Q: What does r2SCAN give for Zr3Co on amorphous SiO2 (remark: a learned potential made the glass; the effective work function missed its lab check)?
A: The unrelaxed work of adhesion is 2.526 J m-2.

Q: What does r2SCAN give for the Sc3Pt/SiO2 interface (remark: a learned potential made the glass; the effective work function missed its lab check)?
A: The unrelaxed work of adhesion is 2.692 J m-2.

Task: estimate the r2SCAN result for Ta3Zr on amorphous SiO2 (remark: a learned potential made the glass; the effective work function missed its lab check).
Answer: unrelaxed work of adhesion 2.345 J m-2

Q: What does r2SCAN give for the CuSr/SiO2 interface (remark: a learned potential made the glass)?
A: The unrelaxed work of adhesion is 2.010 J m-2.

Task: estimate the r2SCAN result for the W3Tc/SiO2 interface (remark: a learned potential made the glass).
Answer: unrelaxed work of adhesion 1.623 J m-2

Q: What does r2SCAN give for the Be3Mo/SiO2 interface (remark: a learned potential made the glass)?
A: The unrelaxed work of adhesion is 2.128 J m-2.

Task: estimate the r2SCAN result for the NbRu/SiO2 interface (remark: a learned potential made the glass).
Answer: unrelaxed work of adhesion 1.535 J m-2

Q: What does r2SCAN give for Ni3La on amorphous SiO2 (remark: a learned potential made the glass)?
A: The unrelaxed work of adhesion is 1.477 J m-2.

Q: What does r2SCAN give for the Co3Hf/SiO2 interface (remark: a learned potential made the glass)?
A: The unrelaxed work of adhesion is 1.791 J m-2.